* Pm-3m TmAu(110) on P21/c As2Se3(010), fit 2: r²SCAN+rVV10 with HSE06 band edges (remark: this method failed a lab check: a barrier's change between two metals on one substrate; 4f levels left out) electron barrier 1.06 eV, hole barrier 0.908 eV
* tetragonal HfH₂(101)/cubic Ar(111) contact, coincidence cell 4: r²SCAN+rVV10 with HSE06 band edges (remark: this method failed a lab check: a barrier's change between two metals on one substrate) electron barrier 3.01 eV, hole barrier 7.41 eV
* hexagonal Ti₂AlC(0001)/tetragonal MgTa₂O₆(101) contact: r²SCAN+rVV10 with HSE06 band edges (remark: this method failed a lab check: a barrier's change between two metals on one substrate) electron barrier 0.310 eV, hole barrier 4.13 eV
* orthorhombic NiSi(001)/tetragonal CaO₂(001) contact: r²SCAN+rVV10 with HSE06 band edges (remark: this method failed a lab check: a barrier's change between two metals on one substrate) electron barrier 4.29 eV, hole barrier 0.822 eV